First-principles data

With r²SCAN+U, we obtain for BaNiInO4 (Cc, #9) (remark: the magnetic order is undecided) a net spin moment of 0.00 Bohr magnetons per atom.

Calculations on La3Mn2Os3O14 (C2, #5) with r²SCAN+U yield a net spin moment of 0.00 Bohr magnetons per atom.

Calculations on Nd2Cu4PdO8 (P4/mmm, #123) with r²SCAN (remark: 4f moments left out) yield a net spin moment of 0.00 Bohr magnetons per atom.

With r²SCAN, we obtain for Y2ScZrO5N (P1) a net spin moment of 0.00 Bohr magnetons per atom.

With vdW-DF-cx, we obtain for gamma-GaSe (R3m, #160) a net spin moment of 0.00 Bohr magnetons per atom.

With r²SCAN, we obtain for Mn4CoGe (Cmmm, #65) a net spin moment of 0.00 Bohr magnetons per atom.

With r²SCAN, we obtain for Ba2(AsO4)F (P4/nmm, #129) a net spin moment of 0.00 Bohr magnetons per atom.

With r²SCAN, we obtain for Li3O (Pmmn, #59) a net spin moment of 0.00 Bohr magnetons per atom.

Calculations on Ti4Mn4Al (R-3, #148) with GGA-PBEsol yield a net spin moment of 0.31 Bohr magnetons per atom.

With r²SCAN, we obtain for Sc4CS4 (C2/m, #12) a net spin moment of 0.00 Bohr magnetons per atom.

Calculations on Ni2SiO5 (Pm, #6) with r²SCAN+U yield a net spin moment of 0.06 Bohr magnetons per atom.

Calculations on Th3Ni3Bi4 (I-43d, #220) with r²SCAN yield a net spin moment of 0.00 Bohr magnetons per atom.

Calculations on NaNbN2 (R-3m, #166) with HSE yield a net spin moment of 0.00 Bohr magnetons per atom.

Calculations on K4BN2Cl (P21/c) with r²SCAN yield a net spin moment of 0.00 Bohr magnetons per atom.

With r²SCAN+U+rVV10, we obtain for Pb3TiO4 (Cm) a net spin moment of 0.00 Bohr magnetons per atom.

Calculations on Hg2Se (C2/c, #15) with r²SCAN+rVV10 yield a net spin moment of 0.00 Bohr magnetons per atom.

Calculations on CoPdZn2 (Fm-3m, #225) with r²SCAN yield a net spin moment of 0.00 Bohr magnetons per atom.

Calculations on CaNiMoO6 (P-1, #2) with r²SCAN+U (remark: the magnetic order is undecided) yield a net spin moment of 0.11 Bohr magnetons per atom.

Calculations on Ti2V4Mo3C9 (P-6m2, #187) with r²SCAN yield a net spin moment of 0.00 Bohr magnetons per atom.

With r²SCAN+rVV10, we obtain for Cu3SF (P31c, #159) a net spin moment of 0.00 Bohr magnetons per atom.

Calculations on SnV2O5 (Cc, #9) with r²SCAN+U+rVV10 yield a net spin moment of 0.00 Bohr magnetons per atom.

Calculations on GaTiSbO6 (P21/c, #14) with r²SCAN+rVV10 yield a net spin moment of 0.00 Bohr magnetons per atom.

Calculations on BAsO3Se (P21) with r²SCAN yield a net spin moment of 0.00 Bohr magnetons per atom.

With r²SCAN, we obtain for Ag3B2 (P4/mmm) a net spin moment of 0.00 Bohr magnetons per atom.

With r²SCAN, we obtain for LaTi4Pd2 (P4/nmm, #129) (remark: the magnetic order is undecided) a net spin moment of 0.00 Bohr magnetons per atom.

With r²SCAN+rVV10, we obtain for SnMo2O5 (Cc, #9) a net spin moment of 0.00 Bohr magnetons per atom.

Calculations on Bi2WTe5 (P1, #1) with r²SCAN+rVV10 yield a net spin moment of 0.00 Bohr magnetons per atom.

With r²SCAN+rVV10, we obtain for NiCoMnMo4B7N7S8Cl6 (P-3, #147) (remark: the magnetic order is undecided) a net spin moment of 0.00 Bohr magnetons per atom.

With r²SCAN+rVV10, we obtain for Pb2Au4O8(O2) (P2/c, #13) a net spin moment of 0.00 Bohr magnetons per atom.

With r²SCAN+U, we obtain for Zn2CoMnO4 (Pm, #6) (remark: the magnetic order is undecided) a net spin moment of 0.25 Bohr magnetons per atom.

With revTPSS, we obtain for Pd3Si (Pnma) a net spin moment of 0.00 Bohr magnetons per atom.

With r²SCAN+U, we obtain for SrYCuFeO5 (P4/nmm, #129) a net spin moment of 0.00 Bohr magnetons per atom.